Crystal, Symmetry, Theory, Single-crystal elastic constant C33 [GPa], Single-crystal elastic constant C44 [GPa], Poisson's ratio νH in the Hill approximation, Longitudinal wave speed cL in a polycrystal [km/s], Isotropic aggregate VS [km/s], θD from elastic constants [K]
HfZrS4, "I-4m2, No. 119", PBE, 41.96, 18.68, 0.262, 4.481, 2.545, 294.0